DFT results

With DFT-PBEsol, we obtain for Li2SiO3 (Cmc21) a lowest zone-centre optic mode frequency (negative when imaginary) of 202.6 cm-1, a lattice thermal conductivity (κ_xx + κ_yy + κ_zz)/3 at room temperature of 12.28 W m-1 K-1 and an average lattice thermal conductivity of the isotopically pure crystal at room temperature of 12.41 W m-1 K-1.
Calculations on InAl₃S₄Se₂ (Cm, No. 8) with SevenNet-0 (machine-learned potential) yield a lowest zone-centre optic mode frequency (negative when imaginary) of 45.00 cm-1.
Calculations on ScYO₂S (P4mm, No. 99) with SevenNet-l3i5+D3(BJ) (machine-learned potential) yield a lowest zone-centre optic mode frequency (negative when imaginary) of 140.8 cm-1.
Calculations on Fe₂Sr₂OS₂Cl₂ (I4/mmm, No. 139) with MACE-MPA-0 (machine-learned potential) yield a lowest zone-centre optic mode frequency (negative when imaginary) of -65.77 cm-1.